Computed values

Crystal; Space group; System; experiment; Functional; Remark; Result
Pd3Fe; Pm-3m; on the lattice of Ni3Fe; unstrained Pd3Fe (Cu3Au type, Pm-3m): ordered moment 2.7 μB (for Fe); PBEsol; -; "C12 601.5 GPa; C44 302.1 GPa; largest on-site spin moment 2.755 Bohr magnetons; ν_VRH 0.367; longitudinal sound speed in the polycrystalline material 7.961 km/s; isotropic aggregate V_S 3.650 km/s"
Ge3Si3N8; R-3m; -; -; PET-OMat-S (machine-learned potential); -; "G_Hill 210.0 GPa; Young's modulus (Voigt–Reuss–Hill average) 494.9 GPa; C11 573.7 GPa; C12 128.5 GPa; C13 71.40 GPa; C33 620.1 GPa"
Pb2ZnSn2Te5; P4mm; -; -; PBEsol; -; computed electronic band gap 0.00 eV
orthorhombic La2Ti2O7; Cmc21; -0.75% biaxial strain in the (001) plane; -; rev-vdW-DF2; doubtful; harmonic average of the effective mass of holes over crystal directions 2.768 m₀